Formula & Symmetry & Functional & Elastic stiffness coefficient c44 [GPa] & Poisson's ratio (Hill) & Calculated Vickers hardness (empirical relation) [GPa] & v_L (polycrystal) [km/s] & Polycrystalline shear wave velocity [km/s] & Elastic-constant Debye temperature T_D [K] \\
\hline
In₅Ga₂As₇ & R3m & DFT (PBEsol) & 25.58 & 0.288 & 4.335 & 4.180 & 2.282 & 253.7 \\